Within rev-vdW-DF2, the reaction dmpd* + O* → CH3C(CH2)CHC(CH2)CH2* + OH* on Ru(10-15) (dmpd: 2,4-dimethylpentadienyl) (remark: not checked against measurements) is found to have a reaction energy for separately adsorbed reactants and products of 0.33 eV.
A substitutional beryllium impurity in Si (lowest-energy structure taken separately for each charge) was studied in r²SCAN (remark: the spin is unsure), where its trap level E_t − E_v (0/1-) equals 0.02 eV, its pressure derivative of the (0/-1) level position above the valence-band maximum equals -4 meV/GPa and its pressure coefficient of the energy separation from the (0/-1) level up to the CBM equals -14 meV/GPa. As measured, Si (Fd-3m) has a defect level above the valence band of 0.42 eV (for Be, acceptor).
the gas-phase dissociative ionization e⁻ + GeCl3(OiPr) → GeCl3⁺ + OiPr + 2 e⁻ was studied in ωB97M-V//ωB97X-D3(BJ) (remark: not checked against measurements), where its thermochemical threshold at 0 K equals 12.17 eV.
LuSi (Cmcm, orthorhombic) (off-stoichiometric, +0.2 at.% Si) was studied in PBEsol + dilute-defect thermodynamics (remark: the same calculation in r2SCAN missed its lab check on diffusion in compounds; a lower path may exist), where its Arrhenius activation energy of D_c for the Si antisite-vacancy pair at 300 °C, including defect formation and migration equals 2.46 eV.